DFT results

Within PBEsol, WSiC2 (P6_3mc) is found to have an average DOS within approximately ±0.4 eV of the Fermi level of 0.445 states/eV per atom.

Within SevenNet-l3i5+D3(BJ) (machine-learned potential), ZrZnO3 (R3c) is found to have a softest optical mode frequency at q = 0 (negative if unstable) of 80.77 cm-1.

ZrSiGeO6 (P2) was studied in PBE (remark: doubtful: the cell and its end members may not have kept one structure), where its ΔE_mix vs. C222 ZrSi2O6 and C222 ZrGe2O6 equals 4.624 meV per atom.

Within PBEsol, the point defect Pd(Ru) in RuBiO3 (R3c) (12.5% Pd doping) is found to have an average DOS within approximately ±0.4 eV of the Fermi level of 0.545 states/eV per atom.

Within LDA, the (010) TiSi surface (Cmmm) (t_film = 8.2 Å) is found to have an average DOS within approximately ±0.2 eV of the Fermi level of 0.877 states/eV per atom.

Within LDA, the (111) CaF2-type NiSi2 surface (t_film = 9.4 Å) (remark: doubtful: it includes the strain energy of another functional's geometry) is found to have a surface energy γ of 1.27 J m⁻².

Within LDA, a (100) film of CoAl (about 8 Å thick (on the ordered crystal's own axes), with Ga for the outermost Al) is found to have an average DOS within approximately ±0.2 eV of the Fermi level of 1.112 states/eV per atom, a spin polarization P close to the Fermi level of -46.70 % and a largest local magnetic moment (spin contribution) of 1.079 μB.

Within r2SCAN+rVV10, W substituting for Nb (site 1 of 2) in NaLiNb2O6 (R3) (1 in 8) (remark: doubtful: it includes the strain energy of another functional's geometry) is found to have an energy of substitution of 2.45 eV.